Computed values

We ran DFT (PBEsol) on Hf3C2 (P-3m1) and found that its lowest optical phonon at the zone centre (negative if imaginary) is 95.82 cm⁻¹. When SrSn2N2 (R-3m) is calculated with vdW-DF2, the hole mass (harmonic mean over directions) is 0.308 m_e, the shear modulus (Hill average) is 14.41 GPa, the Young's modulus (Hill average) is 37.31 GPa, the elastic constant C11 is 101.1 GPa and the elastic constant C12 is 42.43 GPa. We ran PBEsol+D3(BJ) on ordered Cd0.25Hg0.5Zn0.25Te (P-4m2) and found that its volume is 32.1 Å³/atom. When IrZnCuGa (F-43m) is calculated with hybrid DFT (HSE06) (remark: without LO-TO splitting), the highest zone-center phonon frequency is 203 cm-1. We ran DFT (r2SCAN) on ordered SnSe0.25Te0.75 (Pmmm) and found that its formation energy is -0.28 eV/atom. Experiment gives unstrained InGaZnO4 (R-3m) a band gap of 3.5 eV (single crystal). When InGaZnO4 (R3m) (under +1.5% shear between [0001] and [11-20]) is calculated with evGW0@PBEsol, the theoretical smallest direct gap is 3.183 eV. We ran r²SCAN+rVV10 on Pb2Hg2Zn3Te7 (R3m) and found that its mean electron effective mass is 0.63 m_e. We ran DFT (PBEsol) on BaZn4Ge2Si (P4/mmm) and found that its formation energy is -0.24 eV/atom. We ran hybrid DFT (HSE06) on BiCuSeO (P4/nmm) ((001)-plane biaxial strain: -1.5%) and found that its theoretical smallest direct gap is 1.643 eV. When Na2SiSeO6 (R3) is calculated with r²SCAN+D3(BJ), the formation energy is -1.82 eV/atom. We ran optB88-vdW on ZnSiN2 (R3m) (under +2.25% shear between [1-100] and [0001]) and found that its energy relative to the unstrained cell is 1.278 meV/atom and its shear stress is 1.610 GPa. We ran DFT (PBEsol) on chalcopyrite In0.5Ga0.5Sb and found that its elastic constant C44 is 32.25 GPa, its highest zone-centre vibration of the computed cell is 211.1 cm⁻¹, its Poisson's ratio (Hill average) is 0.273, its Vickers hardness (empirical estimate) is 3.788 GPa, its longitudinal speed of sound in a polycrystal is 3.769 km/s and its transverse speed of sound in a polycrystal is 2.106 km/s. We ran DFT (r2SCAN) on Sr2NiCu (Amm2) and found that its formation energy is 0.01 eV/atom. When Ga2AlB2P5 (R3m) (on the lattice of Ga2AlB2As5) is calculated with PET-OMat-S (machine-learned potential), the lowest optical phonon at the zone centre (negative if imaginary) is 66.42 cm⁻¹. When CoNiCd2 (P4/mmm) is calculated with rSCAN, the density of states within about 0.2 eV of the Fermi level is 0.739 states/eV per atom and the mean Fermi velocity is 2.742 10⁵ m/s. When Ag2LiRhH6 (P-3m1) is calculated with DFT (r2SCAN), the mean electronic relative permittivity is 4.667 and the long-wavelength refractive index (mean over directions) is 2.160. When RuCu4 (R-3m) is calculated with DFT (PBEsol), the bulk modulus is 196 GPa. We ran HSEsol on Pt5Sn (P-62m) and found that its density of states within about 0.2 eV of the Fermi level is 0.466 states/eV per atom, its shear modulus (Hill average) is 49.02 GPa, its Young's modulus (Hill average) is 138.4 GPa, its elastic constant C11 is 358.3 GPa, its elastic constant C12 is 233.6 GPa and its elastic constant C13 is 201.8 GPa. We ran DFT (PBEsol) on ordered Cs0.5Na0.5MgAs0.75P0.25 (I4mm) (under 2 GPa pressure) (remark: without LO-TO splitting) and found that its highest zone-center phonon frequency is 359 cm-1. When LaPt5Al2 (I4/mmm) is calculated with PET-OMat-S (machine-learned potential), the formation energy is -0.99 eV/atom. We ran DFT (r2SCAN) on CSi3 (Cm) and found that its density of states within about 0.2 eV of the Fermi level is 0.086 states/eV per atom. We ran hybrid DFT (HSE06) on ordered Ba0.25Sr0.75AgP0.5As0.5 (Cm) (remark: doubtful: it includes the strain energy of another functional's geometry) and found that its energy of mixing from Sr2Ag2PAs and Ba2Ag2PAs in the P-6m2 structure is 4.120 meV/atom. When SrMg2As2O8 (R-3) is calculated with DFT (PBEsol) (remark: without LO-TO splitting), the highest zone-center phonon frequency is 887 cm-1. As measured, AgInS2 (I-42d) has a band gap of 1.87 eV (tetragonal chalcopyrite). When chalcopyrite AgInS2 (I-42d) is calculated with DFT (PBEsol), the theoretical band gap is 0.26 eV.